Calculated properties

Within the bands' velocities (r2SCAN, with PBEsol's spin-orbit correction), PtSi2 [No. 58] is found to have a plasma energy in r2SCAN, with any correction for spin-orbit coupling of 3.80 eV. Within the bands' velocities (r2SCAN, with PBEsol's spin-orbit correction), La3SrTe4 [No. 65] is found to have a plasma energy in r2SCAN, with any correction for spin-orbit coupling of 3.75 eV. Within the bands' velocities (r2SCAN, with PBEsol's spin-orbit correction), B2CoW2 [No. 71] is found to have a plasma energy in r2SCAN, with any correction for spin-orbit coupling of 4.17 eV. AuCdSn [No. 216] was studied in the bands' velocities (r2SCAN, with PBEsol's spin-orbit correction), where its plasma energy in r2SCAN, with any correction for spin-orbit coupling equals 6.57 eV. CsCl-type AlOs was studied in the bands' velocities (r2SCAN, with PBEsol's spin-orbit correction), where its plasma energy in r2SCAN, with any correction for spin-orbit coupling equals 7.87 eV. Within the bands' velocities (r2SCAN, with PBEsol's spin-orbit correction), YPtGe [Pnma] is found to have a plasma energy in r2SCAN, with any correction for spin-orbit coupling of 3.82 eV. TiW3 [No. 225] was studied in the bands' velocities (r2SCAN, with PBEsol's spin-orbit correction), where its plasma energy in r2SCAN, with any correction for spin-orbit coupling equals 7.16 eV. Within the bands' velocities (r2SCAN, with PBEsol's spin-orbit correction), Ta3W [No. 71] is found to have a plasma energy in r2SCAN, with any correction for spin-orbit coupling of 6.52 eV. Within the bands' velocities (r2SCAN, with PBEsol's spin-orbit correction), HfNiPZr [No. 11] is found to have a plasma energy in r2SCAN, with any correction for spin-orbit coupling of 2.93 eV. Within the bands' velocities (r2SCAN, with PBEsol's spin-orbit correction), LuSn2 [No. 63] is found to have a plasma energy in r2SCAN, with any correction for spin-orbit coupling of 5.27 eV. BiSSc2 [No. 166] was studied in the bands' velocities (r2SCAN, with PBEsol's spin-orbit correction), where its plasma energy in r2SCAN, with any correction for spin-orbit coupling equals 3.36 eV. Within the bands' velocities (r2SCAN, with PBEsol's spin-orbit correction), α-Si3Ta5 is found to have a plasma energy in r2SCAN, with any correction for spin-orbit coupling of 3.61 eV. Within the bands' velocities (r2SCAN, with PBEsol's spin-orbit correction), Ta6TiW5 [No. 71] is found to have a plasma energy in r2SCAN, with any correction for spin-orbit coupling of 5.52 eV. In2SbTe [P4/mmm] was studied in the bands' velocities (r2SCAN, with PBEsol's spin-orbit correction), where its plasma energy in r2SCAN, with any correction for spin-orbit coupling equals 5.81 eV. Within the bands' velocities (r2SCAN, with PBEsol's spin-orbit correction), Nb4Ta4W [No. 139] (spin-orbit: if heavy) is found to have a plasma energy in r2SCAN, with any correction for spin-orbit coupling of 6.21 eV. Within the bands' velocities (r2SCAN, with PBEsol's spin-orbit correction), Hf4N4Nb [No. 87] is found to have a plasma energy in r2SCAN, with any correction for spin-orbit coupling of 3.74 eV.